chalcopyrite CdGeP2 (I-42d), +0.5% biaxial strain in the (001) plane / r²SCAN / strain energy 0.341 meV/atom / average in-plane stress (tensile positive) 0.484 GPa
MgNbRuNi (F-43m) / WC / N(E) within ~0.2 eV of EF 0.855 states/eV per atom / Fermi velocity averaged over the Fermi surface 3.137 10⁵ m/s
RbAuS2 (Pmmm) / PET-OMat-S (machine-learned potential) / B0 24 GPa
LiInTe2 (P-3m1), at a pressure of 2 GPa / MACE-MPA-0 (machine-learned potential) / volume per atom 25.9 Å³ per atom
In2NAs (R3m) / PET-OMat-S (machine-learned potential) / volume per atom 22.3 Å³ per atom
SrFePtP2 (I-4m2) / LAK / N(E) within ~0.2 eV of EF 0.459 states/eV per atom
TlIO3 (R3m) / HSE (remark: doubtful: two programs disagree under PBEsol) / theoretical band gap 4.10 eV
Ta2VSi2Ge (Cmmm) / GGA-PBEsol / lowest optical phonon frequency at Γ (imaginary shown as negative) -97.19 cm-1
LuMo5 (P4/mmm), +1% uniaxial strain along [100], other dimensions held / HSE / N(E) within ~0.2 eV of EF 0.627 states/eV per atom / strain energy 1.956 meV/atom / applied uniaxial stress (σ > 0 for tension) 3.732 GPa
LiNbO2 (P63/mmc), -2% biaxial strain in the (10-10) plane / r²SCAN / lattice constant c 10.23 Å / D_calc 5.939 g/cm3 / average distance from each atom to its closest neighbor 2.074 Å / minimum first-shell distance around Li 2.060 Å / longest Li bond length in the first coordination shell 2.107 Å / (10-10) out-of-plane strain 0.773 %; vs expt.: unstrained LiNbO2 (hexagonal, P63/mmc): a = 2.906, c = 10.447 Å (X-ray powder diffraction)
MnGa2S2Se2 (P1) / TASK / net magnetization 0.71 μB/atom
lithium niobate-type ZnGeO3 / r²SCAN / formation energy from the elements -1.73 eV/atom
GaAl2NP2 (P3m1), -1% (0001) biaxial strain / GGA-PBEsol / strain energy 2.281 meV/atom / average in-plane stress (tensile positive) -2.131 GPa
LaFeCo2 (R-3m) / r²SCAN / formation energy from the elements 0.03 eV/atom
BrF5 (Cmc21), at a pressure of 1.5 GPa / HSE06+D3(BJ) / volume per atom 14.1 Å³ per atom
MoNbCSn (P-3m1) / r²SCAN / phonon-limited basal-plane resistivity at 300 K 33.69 uOhm cm / c-axis resistivity due to electron-phonon scattering at 300 K 55.31 uOhm cm / electron-phonon interaction constant lambda 0.731 / electronic mean free path ℓ at 300 K 3.443 nm
Mg3SnS4 (P4/mmm), +5.4% shear strain between [100] and [001] / GGA-PBEsol / N(E) within ~0.2 eV of EF 0.023 states/eV per atom / strain energy 6.034 meV/atom / τ 1.856 GPa
Pd2Cd3 (P-3m1) / MACE-MPA-0 (machine-learned potential) / formation energy from the elements -0.32 eV/atom
Zr2TaRh (P4/mmm) / PET-OMat-S (machine-learned potential) (remark: without LO-TO splitting) / highest phonon wavenumber at q = 0 (without LO–TO splitting) 196 cm-1
HfTaF6 (Fm-3m) / r²SCAN (remark: doubtful: a missing or small moment may come from starting with too little spin, or none) / N(E) within ~0.2 eV of EF 1.091 states/eV per atom
monteponite (CdO), -1.2% (001) biaxial strain / HISS / lowest optical phonon frequency at Γ (imaginary shown as negative) 215.9 cm-1
ordered Cs1.5Rb0.5Se (P-4m2) / GGA-PBEsol / electron effective mass m* 0.32 mₑ
ScCo2Si2 (I4/mmm) / HSE / N(E) within ~0.2 eV of EF 0.250 states/eV per atom
LaAl (Pm-3m), fixed YAl cell / rSCAN / N(E) within ~0.2 eV of EF 0.412 states/eV per atom / Fermi velocity averaged over the Fermi surface 4.379 10⁵ m/s